Simulation summary

[r2SCAN+rVV10] tetragonal K3NaSn3Se8 (P4/nbm, #125): first-neighbor distance r(Sn–Se) = 2.50 Å, first-neighbor distance r(Na–Se) = 2.89 Å, first-neighbor distance r(K–Se) = 3.33 Å
[DFT (r2SCAN)] hexagonal MoCrP (P-62m, #189): first-neighbor distance r(Cr–P) = 2.34 Å, first-neighbor distance r(Mo–P) = 2.52 Å
[DFT (r2SCAN)] tetragonal ZrTaGe2Sb2 (P4mm, #99): shortest Ge–Ge distance = 2.67 Å, first-neighbor distance r(Ta–Ge) = 2.76 Å, first-neighbor distance r(Zr–Ge) = 2.87 Å, first-neighbor distance r(Ta–Sb) = 2.91 Å, first-neighbor distance r(Zr–Sb) = 2.94 Å
[r2SCAN+rVV10] triclinic Cu(AsF6)2 (copper(II) hexafluoroarsenate) (P-1, #2): first-neighbor distance r(As–F) = 1.68 Å, first-neighbor distance r(Cu–F) = 1.92 Å
[r2SCAN+rVV10] orthorhombic NaMnScTe3 (Cmcm, #63): first-neighbor distance r(Mn–Te) = 2.65 Å, first-neighbor distance r(Sc–Te) = 2.94 Å, first-neighbor distance r(Na–Te) = 3.30 Å
[r2SCAN+rVV10] monoclinic Tl6OSe2 (C2/m, #12): first-neighbor distance r(Tl–O) = 2.44 Å, first-neighbor distance r(Tl–Se) = 2.97 Å
[r2SCAN+rVV10] Rb2CuHgCl5 (Cmc21): first-neighbor distance r(Cu–Cl) = 2.23 Å, first-neighbor distance r(Hg–Cl) = 2.54 Å, first-neighbor distance r(Rb–Cl) = 3.15 Å
[DFT (r2SCAN)] tetragonal MnPt4 (I4/m, #87): shortest Pt–Pt distance = 2.74 Å, first-neighbor distance r(Mn–Pt) = 2.75 Å
[DFT (r2SCAN)] monoclinic K2WO2(P2O7) (C2/c, #15): first-neighbor distance r(P–O) = 1.48 Å, first-neighbor distance r(W–O) = 1.72 Å, first-neighbor distance r(K–O) = 2.68 Å
[DFT (r2SCAN)] orthorhombic V2B (Fddd, #70): shortest B–B distance = 2.19 Å, first-neighbor distance r(V–B) = 2.27 Å
[r2SCAN+U] BaSrYWO6 (P2): first-neighbor distance r(W–O) = 1.92 Å, first-neighbor distance r(Y–O) = 2.20 Å, first-neighbor distance r(Sr–O) = 2.57 Å, first-neighbor distance r(Ba–O) = 2.70 Å
[DFT (r2SCAN)] tetragonal NbNiRhCu (I-4m2, #119): first-neighbor distance r(Nb–Ni) = 2.64 Å, first-neighbor distance r(Nb–Rh) = 2.64 Å, first-neighbor distance r(Ni–Cu) = 2.64 Å